First-principles data

Cl6Fe2Rb (P-6m2, hexagonal)
functional: r2SCAN+U
formation energy: -1.37 eV per atom

Al2O4V (Cmmm, orthorhombic)
functional: r2SCAN+U
formation energy: -2.54 eV per atom

Na3CoH6 (P21/c)
functional: DFT-PBE
formation energy: -0.22 eV per atom

lithium gallium hydride (Cmcm, orthorhombic)
functional: DFT-r2SCAN
formation energy: -0.15 eV per atom

NaHgBi (P63/mmc)
functional: DFT-r2SCAN
formation energy: -0.21 eV per atom

beryllium sulfate (Cc, monoclinic)
functional: PBE0
formation energy: -1.92 eV per atom
experiment: BeSO4 (tetragonal, I-4): formation enthalpy -1200.8 kJ/mol (298 K)

lithium gallate (I-42d, tetragonal)
functional: r2SCANh
formation energy: -2.22 eV per atom

lithium iron(III) oxide (P4/mbm, tetragonal)
functional: r2SCAN+U
formation energy: -1.82 eV per atom
experiment: LiFeO2 (cubic, Fm-3m): formation enthalpy -769 kJ/mol, or -1.993 eV/atom (298 K)

F5K3O2U (I41/a, tetragonal)
functional: DFT-r2SCAN
formation energy: -3.31 eV per atom

kroehnkite Na2Cu(SO4)2·2H2O
functional: DFT-r2SCAN
formation energy: -1.47 eV per atom

In13Mg3Zr4 (P4/m, tetragonal)
functional: DFT-r2SCAN
formation energy: -0.27 eV per atom

ScCu4Be (P63mc)
functional: DFT-r2SCAN
formation energy: -0.20 eV per atom